Calculations on orthorhombic Nb2Ni3Ru3 (space group #47) with r²SCAN yield an elastic constant (C44) of 164 GPa, an elastic constant (C55) of 154 GPa and an elastic constant (C66) of 160 GPa.

Calculations on triclinic C13H12AgN3S2 (space group #2) with r2SCAN+rVV10 yield an elastic constant (C44) of 3.6 GPa, an elastic constant (C55) of 8.8 GPa, an elastic constant (C66) of 4.6 GPa, an elastic constant (C14) of -0.2 GPa, an elastic constant (C15) of 6.7 GPa and an elastic constant (C16) of 1.2 GPa.

With r²SCAN, we obtain for monoclinic Sr2PdP2 (space group #12) an elastic constant (C44) of 36.2 GPa, an elastic constant (C55) of 48.2 GPa, an elastic constant (C66) of 28.5 GPa, an elastic constant (C15) of -11.7 GPa, an elastic constant (C25) of 2.8 GPa and an elastic constant (C35) of -6.4 GPa.

With r²SCAN, we obtain for monoclinic Ca2Ir2Ga3 (space group #12) an elastic constant (C44) of 87.7 GPa, an elastic constant (C55) of 43.1 GPa, an elastic constant (C66) of 32.4 GPa, an elastic constant (C15) of -3.4 GPa, an elastic constant (C25) of 15.1 GPa and an elastic constant (C35) of 31.2 GPa.

With r2SCAN+rVV10, we obtain for triclinic C12H10BrNO (space group #2) an elastic constant (C44) of 6.5 GPa, an elastic constant (C55) of 6.8 GPa, an elastic constant (C66) of 2.7 GPa, an elastic constant (C14) of -0.5 GPa, an elastic constant (C15) of -1.1 GPa and an elastic constant (C16) of -0.5 GPa.

With r²SCAN, we obtain for hexagonal Er3Ni13B2 (space group #191) an elastic constant (C11) of 285 GPa, an elastic constant (C12) of 114 GPa, an elastic constant (C13) of 113 GPa, an elastic constant (C33) of 334 GPa and an elastic constant (C44) of 78.5 GPa.

Calculations on cubic CsBe2H5 (space group #213) with r²SCAN yield an elastic constant (C11) of 43.3 GPa, an elastic constant (C12) of 14.7 GPa and an elastic constant (C44) of 21.4 GPa.

With r²SCAN, we obtain for monoclinic Zr6C3O2 (space group #12) an elastic constant (C44) of 109 GPa, an elastic constant (C55) of 122 GPa, an elastic constant (C66) of 121 GPa, an elastic constant (C15) of -6.9 GPa, an elastic constant (C25) of 7.5 GPa and an elastic constant (C35) of -1.5 GPa.